Computed values

We ran DFT (r2SCAN) on an isolated Zr impurity in η-AuSn₄ (Ccce) (remark: it replaces Sn; with a chemical potential of 0.0 eV for the replaced atom) and found that its solution energy relative to the elemental solute is -0.66 eV. When an isolated Ga impurity in Pd₃Si (Pnma) is calculated with DFT (r2SCAN) (remark: it replaces Si; with a chemical potential of -2.33 eV for the replaced atom), the solution energy relative to the elemental solute is -1.83 eV. We ran DFT (r2SCAN) on an isolated Cr impurity in L10 platinum manganese (remark: it replaces Mn; with a chemical potential of -1.23 eV for the replaced atom) and found that its solution energy relative to the elemental solute is -0.92 eV. When a dilute Nb solute in BaMg2Ge2 (I4/mmm) is calculated with DFT (r2SCAN) (remark: it replaces Mg; with a chemical potential of -0.44 eV for the replaced atom), the solution energy relative to the elemental solute is 0.25 eV. We ran DFT (r2SCAN) on an isolated Si impurity in Ti₃VN₄ (Pm3̄m) (remark: it replaces Ti; with a chemical potential of -2.86 eV for the replaced atom) and found that its solution energy relative to the elemental solute is 0.75 eV. We ran DFT (r2SCAN) on a dilute Al solute in rock-salt TiN (Fm-3m) (remark: it replaces Ti; with a chemical potential of -2.86 eV for the replaced atom) and found that its solution energy relative to the elemental solute is -1.26 eV. When a dilute B-on-O substitution (BO) in TiRu₃O₈ (Immm) is calculated with DFT (r2SCAN) (remark: with a chemical potential of -1.79 eV for the replaced atom), the solution energy relative to the elemental solute is 1.88 eV. When an isolated Ba impurity in TaMoN (P4/nmm) is calculated with DFT (r2SCAN) (remark: it replaces Ta; with a chemical potential of -1.63 eV for the replaced atom), the solution energy relative to the elemental solute is 3.93 eV. When an isolated V impurity in MnGa₄ (Im3̄m) is calculated with DFT (r2SCAN) (remark: it replaces Mn; with a chemical potential of -0.7 eV for the replaced atom), the solution energy relative to the elemental solute is -0.95 eV. When an isolated Zn impurity in Nb₄CuSi (P4/mcc) is calculated with DFT (r2SCAN) (remark: it replaces Cu; with a chemical potential of -0.03 eV for the replaced atom), the solution energy relative to the elemental solute is -0.39 eV. We ran DFT (r2SCAN) on an isolated Mg impurity in SrAu₂Si₂ (I4/mmm) (remark: it replaces Au; with a chemical potential of -0.38 eV for the replaced atom) and found that its solution energy relative to the elemental solute is -0.41 eV. When a dilute Ta solute in Cu (Fm-3m) is calculated with DFT (r2SCAN) (remark: it replaces Cu), the solution energy relative to the elemental solute is 1.45 eV, the enthalpy of solution at saturation is 1.45 eV, the volume change of the host lattice is 8.2 Å³ per solute atom and the strongest solute–vacancy binding energy among neighboring sites is 0.10 eV.